DFT results

tetragonal Mn2Fe3Ni3 (P4mm), neutral missing Mn atom (next to 4 Fe and 8 Ni), supercell of 32 atoms | DFT (PBEsol) (remark: doubtful) | DOS near EF (about ±0.4 eV): 1.116 states/eV per atom | spin polarization ratio near the Fermi energy: -33.00 %
tetragonal Y2Pt2Pd4B (I4/mmm), neutral missing B atom, supercell of 36 atoms | r2SCAN+rVV10 | DOS near EF (about ±0.4 eV): 0.224 states/eV per atom
Sr2PtCuAl4 (Pm) | BEEF-vdW | DOS near EF (about ±0.4 eV): 0.439 states/eV per atom
rhombohedral CoCuAl3 (R3m) | r2SCAN meta-GGA | DOS near EF (about ±0.4 eV): 0.433 states/eV per atom | spin polarization ratio near the Fermi energy: -26.45 % | highest spin moment of any atom: 1.713 Bohr magnetons
monoclinic Fe4CoPdNi2 (Pm), neutral Fe-on-Co antisite defect (site 2 of 2), supercell of 48 atoms | DFT (PBEsol) | DOS near EF (about ±0.4 eV): 0.878 states/eV per atom | spin polarization ratio near the Fermi energy: -51.80 % | net magnetic moment of the simulation cell (spin only): 85.52 Bohr magnetons | highest spin moment of any atom: 2.811 Bohr magnetons
Co6HfZr2Si6 (I4/mmm), Bi substituting for Si (site 1 of 3), 8.33% Bi | SCAN+rVV10 | DOS near EF (about ±0.4 eV): 0.510 states/eV per atom
hexagonal BaMg6Ga4 (P-6m2), neutral missing Mg atom (12-fold site), supercell of 33 atoms | rev-vdW-DF2 | DOS near EF (about ±0.4 eV): 0.322 states/eV per atom
tetragonal Ba2Au5As3 (P-4m2), neutral missing Au atom (site 4 of 4), supercell of 30 atoms | HSE06 hybrid DFT | DOS near EF (about ±0.4 eV): 0.219 states/eV per atom
La2PtPdP2 (P-6m2), S substituting for P (next to 3 Pd), 1 in 8 | optB86b-vdW | DOS near EF (about ±0.4 eV): 0.492 states/eV per atom
monoclinic BaBiO3 (C2/m), Mo substituting for Bi (site 1 of 2), 1 in 6 | HSE06 hybrid DFT | DOS near EF (about ±0.4 eV): 0.085 states/eV per atom
HfZrCGe (P-6m2) | r2SCAN meta-GGA | DOS near EF (about ±0.4 eV): 0.356 states/eV per atom
tetragonal MgLa2Si2 (P4/mbm), Ba atom occupying a La lattice site, 1 out of 12 | WC | DOS near EF (about ±0.4 eV): 0.496 states/eV per atom
MgSnIn4Se8 (R3m), neutral Sn-on-Se antisite (next to 3 In and 1 Mg), 28-atom cell | r2SCAN+SOC | DOS near EF (about ±0.4 eV): 0.261 states/eV per atom
monoclinic Ta3V2S8 (C2/m) | SCAN+rVV10 | DOS near EF (about ±0.4 eV): 0.387 states/eV per atom | spin polarization ratio near the Fermi energy: -9.94 % | highest spin moment of any atom: 2.035 Bohr magnetons
monoclinic TiMo3S7Se (Pm), Te atom occupying a S lattice site (site 6 of 7), 1 out of 28 | DFT-LDA | DOS near EF (about ±0.4 eV): 0.336 states/eV per atom
orthorhombic AgAuCu4I4Br4 (Imm2) | DFT (PBEsol) | DOS near EF (about ±0.4 eV): 0.753 states/eV per atom | enthalpy of mixing ΔH_mix from the Cmm2 end members AgCu2I2Br2 and AuCu2I2Br2: -0.217 meV/atom
orthorhombic Ba5SbP2 (Fmmm) | HISS | DOS near EF (about ±0.4 eV): 0.410 states/eV per atom
orthorhombic Mn3Ir2Pt10Ga (Pmm2), large pair separation | DFT (PBEsol) | DOS near EF (about ±0.4 eV): 0.798 states/eV per atom | spin polarization ratio near the Fermi energy: 37.11 % | net magnetic moment of the simulation cell (spin only): 11.29 Bohr magnetons | highest spin moment of any atom: 3.565 Bohr magnetons | defect–defect interaction energy (negative if attractive): 0.096 eV
PtPd3Ni4Si8 (Pm), neutral Pd vacancy (site 1 of 3), 32-atom cell | r2SCAN meta-GGA | DOS near EF (about ±0.4 eV): 0.270 states/eV per atom
cubic Ba2TiMoO6 (Fm-3m), neutral missing Ti atom, supercell of 40 atoms | HSE06 hybrid DFT (remark: doubtful) | DOS near EF (about ±0.4 eV): 0.145 states/eV per atom
hexagonal La2RuCo3 (P6_3/mmc), Ag atom occupying a Ru lattice site, 1 out of 6 | r2SCAN+SOC | DOS near EF (about ±0.4 eV): 1.269 states/eV per atom
Ag2Cu7 (C2/m) | r2SCAN+rVV10 | DOS near EF (about ±0.4 eV): 0.285 states/eV per atom
Ba2AgAu4Sb3 (C222), Pt substituting for Au (site 3 of 3), 1 in 12 | WC | DOS near EF (about ±0.4 eV): 0.307 states/eV per atom
triclinic Zr5S2 (P-1), neutral H interstitial, supercell of 28 atoms | GFN1-xTB (tight binding) | DOS near EF (about ±0.4 eV): 2.860 states/eV per atom